First-principles data

monoclinic AgPd10Zn (C2/m) was studied in r²SCAN, where its volumetric mass density equals 11.44 g/cm3, its mean nearest-neighbour (NN) spacing equals 2.715 Å, its lattice parameter a equals 9.151 Å, its b-axis lattice constant equals 8.274 Å, its lattice constant c equals 4.807 Å and its lattice angle β of the conventional cell equals 99.38 °.
Within r²SCAN, orthorhombic AlCo5Nb2 (C222) is found to have a volumetric mass density of 8.319 g/cm3, a mean nearest-neighbour (NN) spacing of 2.523 Å, a lattice parameter a of 5.172 Å, a b-axis lattice constant of 7.480 Å, a lattice constant c of 5.236 Å and an average nearest-neighbor distance around Al (CN = 12) of 2.629 Å.
Within r²SCAN, cubic Au4CsK3 (Im-3m) is found to have a volumetric mass density of 6.548 g/cm3, a mean nearest-neighbour (NN) spacing of 3.496 Å, a lattice parameter a of 8.075 Å, an average nearest-neighbor distance around Cs (CN = 8) of 3.496 Å and an average nearest-neighbor distance around K (CN = 8) of 3.496 Å.
Within r²SCAN, Mg2Hf2ZnCd3 (Fmmm) is found to have a volumetric mass density of 8.446 g/cm3, a mean nearest-neighbour (NN) spacing of 2.948 Å, a lattice parameter a of 7.320 Å, a b-axis lattice constant of 9.246 Å, a lattice constant c of 9.390 Å and an average nearest-neighbor distance around Zn (CN = 14) of 3.157 Å.
trigonal Ba2CaFe2O9Ru (P-3m1) was studied in r²SCAN, where its volumetric mass density equals 6.093 g/cm3, its mean nearest-neighbour (NN) spacing equals 2.113 Å, its lattice parameter a equals 5.574 Å, its lattice constant c equals 6.801 Å, its average nearest-neighbor distance around Ba (CN = 12) equals 2.800 Å and its average nearest-neighbor distance around Ca (CN = 12) equals 2.752 Å.
V5FeC2 (Pmn21) was studied in r²SCAN, where its volumetric mass density equals 6.609 g/cm3, its mean nearest-neighbour (NN) spacing equals 2.067 Å, its lattice parameter a equals 6.648 Å, its b-axis lattice constant equals 5.314 Å, its lattice constant c equals 4.759 Å and its average nearest-neighbor distance around V (CN = 2) equals 2.118 Å.
Within r²SCAN, orthorhombic Pb3PdSr (Fmm2) is found to have a volumetric mass density of 9.256 g/cm3, a mean nearest-neighbour (NN) spacing of 2.907 Å and an average nearest-neighbor distance around Sr (CN = 17) of 3.838 Å.
Within HSE, monoclinic AsBa4Cd2P3 (Cm) is found to have a volumetric mass density of 5.016 g/cm3, a mean nearest-neighbour (NN) spacing of 2.929 Å, a lattice parameter a of 14.96 Å, a b-axis lattice constant of 6.590 Å, a lattice constant c of 7.162 Å and a lattice angle β of the conventional cell of 118.0 °.
Within r²SCAN, tetragonal InPd6Sb (I4/mmm) is found to have a volumetric mass density of 11.13 g/cm3, a mean nearest-neighbour (NN) spacing of 2.782 Å, a lattice parameter a of 4.795 Å, a lattice constant c of 11.35 Å and an average nearest-neighbor distance around Pd (CN = 10) of 2.798 Å.
Within r²SCAN, monoclinic CoFe5GeMn (Pm) is found to have a volumetric mass density of 8.087 g/cm3, a mean nearest-neighbour (NN) spacing of 2.447 Å, a lattice parameter a of 7.051 Å, a b-axis lattice constant of 4.059 Å, a lattice constant c of 7.089 Å and a lattice angle β of the conventional cell of 109.5 °.
Within GGA-PBEsol, MnCu2Ga3 (P4/mmm) is found to have a volumetric mass density of 8.314 g/cm3, a mean nearest-neighbour (NN) spacing of 2.617 Å and an average nearest-neighbor distance around Mn (CN = 8) of 2.597 Å.
triclinic Nb3O10V (P1) was studied in r²SCAN, where its volumetric mass density equals 5.001 g/cm3, its mean nearest-neighbour (NN) spacing equals 1.816 Å, its lattice parameter a equals 4.833 Å, its b-axis lattice constant equals 5.517 Å, its lattice constant c equals 6.726 Å and its average nearest-neighbor distance around Nb (CN = 6) equals 2.014 Å.
Within r²SCAN, HfZrTi2Ni4Si4 (Cm) is found to have a volumetric mass density of 6.771 g/cm3, a mean nearest-neighbour (NN) spacing of 2.486 Å, a lattice parameter a of 7.046 Å, a b-axis lattice constant of 7.248 Å, a lattice constant c of 7.067 Å and a lattice angle β of the conventional cell of 104.4 °.
Within r²SCAN, MgLaCuAsP (Cm) is found to have a volumetric mass density of 5.158 g/cm3, a mean nearest-neighbour (NN) spacing of 2.594 Å, a lattice parameter a of 7.288 Å, a b-axis lattice constant of 12.63 Å, a lattice constant c of 6.981 Å and a lattice angle β of the conventional cell of 90.10 °.
tetragonal Al4Cu2NiPt (P4/mmm) was studied in r²SCAN, where its volumetric mass density equals 7.829 g/cm3, its mean nearest-neighbour (NN) spacing equals 2.532 Å, its lattice parameter a equals 5.893 Å, its lattice constant c equals 2.985 Å, its average nearest-neighbor distance around Pt (CN = 8) equals 2.627 Å and its average nearest-neighbor distance around Cu (CN = 8) equals 2.564 Å.
orthorhombic Cd3SSe2 (F222) was studied in r²SCAN, where its volumetric mass density equals 5.265 g/cm3, its mean nearest-neighbour (NN) spacing equals 2.607 Å and its average nearest-neighbor distance around S (CN = 4) equals 2.565 Å.
Within HSE06+D3, triclinic GeS4Se4Si3 (P1) is found to have a volumetric mass density of 3.121 g/cm3, a mean nearest-neighbour (NN) spacing of 2.184 Å, a lattice parameter a of 6.228 Å, a b-axis lattice constant of 6.792 Å, a lattice constant c of 7.902 Å and an average nearest-neighbor distance around Si (CN = 4) of 2.202 Å.
Within HSE, Ga2Al2Te5Se (P1) is found to have a volumetric mass density of 4.888 g/cm3, a mean nearest-neighbour (NN) spacing of 2.550 Å, a lattice parameter a of 7.110 Å, a b-axis lattice constant of 7.248 Å, a lattice constant c of 7.253 Å and an average nearest-neighbor distance around Te (CN = 2) of 2.619 Å.
monoclinic AgAl4Ba2Mg (C2/m) was studied in r²SCAN, where its volumetric mass density equals 3.748 g/cm3, its mean nearest-neighbour (NN) spacing equals 2.911 Å, its lattice parameter a equals 12.78 Å, its b-axis lattice constant equals 4.565 Å, its lattice constant c equals 8.017 Å and its lattice angle β of the conventional cell equals 102.9 °.
Within r²SCAN, orthorhombic CGeSi6 (Cmm2) is found to have a volumetric mass density of 2.801 g/cm3, a mean nearest-neighbour (NN) spacing of 2.139 Å, a lattice parameter a of 3.683 Å, a b-axis lattice constant of 9.043 Å, a lattice constant c of 9.013 Å and an average nearest-neighbor distance around Ge (CN = 4) of 2.263 Å.
Within r²SCAN, hexagonal Ca3SiSn2Sr3 (P-62c) is found to have a volumetric mass density of 3.565 g/cm3, a mean nearest-neighbour (NN) spacing of 3.247 Å, a lattice parameter a of 8.308 Å, a lattice constant c of 10.11 Å, an average nearest-neighbor distance around Sn (CN = 9) of 3.412 Å and an average nearest-neighbor distance around Si (CN = 9) of 3.369 Å.
rhombohedral AsP12Sb3 (R3m) was studied in rev-vdW-DF2, where its volumetric mass density equals 3.929 g/cm3, its mean nearest-neighbour (NN) spacing equals 2.410 Å, its lattice parameter a equals 7.166 Å, its lattice constant c equals 23.15 Å, its average nearest-neighbor distance around As (CN = 3) equals 2.388 Å and its average nearest-neighbor distance around Sb (CN = 3) equals 2.555 Å.
monoclinic CdMgS2 (Cm) was studied in r²SCAN, where its volumetric mass density equals 3.482 g/cm3, its mean nearest-neighbour (NN) spacing equals 2.469 Å, its lattice parameter a equals 13.52 Å, its b-axis lattice constant equals 4.084 Å, its lattice constant c equals 7.047 Å and its lattice angle β of the conventional cell equals 100.2 °.
orthorhombic AlHfRu4Ti2 (Pmmm) was studied in r²SCAN, where its volumetric mass density equals 9.914 g/cm3, its mean nearest-neighbour (NN) spacing equals 2.623 Å, its lattice parameter a equals 3.117 Å, its b-axis lattice constant equals 4.352 Å, its lattice constant c equals 8.711 Å and its average nearest-neighbor distance around Hf (CN = 8) equals 2.703 Å.
Within r²SCAN, Ag4Sc4Cd3InAl4 (Immm) is found to have a volumetric mass density of 6.328 g/cm3, a mean nearest-neighbour (NN) spacing of 2.979 Å, a lattice parameter a of 8.356 Å, a b-axis lattice constant of 8.555 Å, a lattice constant c of 8.599 Å and an average nearest-neighbor distance around In (CN = 12) of 3.015 Å.
monoclinic As3Ba3In2P (Cm) was studied in r²SCAN, where its volumetric mass density equals 5.264 g/cm3, its mean nearest-neighbour (NN) spacing equals 2.832 Å, its lattice parameter a equals 15.00 Å, its b-axis lattice constant equals 4.452 Å, its lattice constant c equals 10.27 Å and its lattice angle β of the conventional cell equals 124.3 °.
Within r²SCAN, triclinic Cd4FeOSeTe3 (P1) is found to have a volumetric mass density of 5.845 g/cm3, a mean nearest-neighbour (NN) spacing of 2.390 Å, a lattice parameter a of 6.158 Å, a b-axis lattice constant of 7.396 Å, a lattice constant c of 7.399 Å and an average nearest-neighbor distance around Se (CN = 4) of 2.632 Å.
Within r2SCAN+D3(BJ), monoclinic S5TeW3 (Cm) is found to have a volumetric mass density of 7.967 g/cm3, a mean nearest-neighbour (NN) spacing of 2.435 Å, a lattice parameter a of 13.07 Å, a b-axis lattice constant of 3.231 Å, a lattice constant c of 9.939 Å and a lattice angle β of the conventional cell of 123.5 °.
Within HSE, monoclinic Al2GaInMg2O8 (Cm) is found to have a volumetric mass density of 4.741 g/cm3, a mean nearest-neighbour (NN) spacing of 1.912 Å, a lattice parameter a of 10.17 Å, a b-axis lattice constant of 5.869 Å, a lattice constant c of 5.906 Å and a lattice angle β of the conventional cell of 124.4 °.
monoclinic Al6AuHf2Ni2Pt3Zr4 (Cm) was studied in r²SCAN, where its volumetric mass density equals 9.595 g/cm3, its mean nearest-neighbour (NN) spacing equals 2.627 Å, its lattice parameter a equals 14.00 Å, its b-axis lattice constant equals 7.249 Å, its lattice constant c equals 7.029 Å and its lattice angle β of the conventional cell equals 120.1 °.
Within GGA-PBEsol, Ti2CuNiAl10 (Pm) is found to have a volumetric mass density of 3.780 g/cm3, a mean nearest-neighbour (NN) spacing of 2.686 Å, a lattice parameter a of 4.894 Å, a b-axis lattice constant of 2.789 Å, a lattice constant c of 15.78 Å and a lattice angle β of the conventional cell of 95.73 °.
Within HSE, cubic Br12Cs3Pb4Rb (Im-3m) is found to have a volumetric mass density of 4.464 g/cm3, a mean nearest-neighbour (NN) spacing of 3.224 Å, a lattice parameter a of 11.91 Å, an average nearest-neighbor distance around Cs (CN = 12) of 4.217 Å and an average nearest-neighbor distance around Rb (CN = 12) of 4.196 Å.